{"formula": "Fm-3m MgO(100) on Fd-3m Si(100), fit 2", "xc": "r2SCAN+rVV10 with HSE06 band edges", "valence band lineup (MgO measured from Si) [eV]": -2.71, "conduction band lineup (MgO measured from Si) [eV]": 2.87}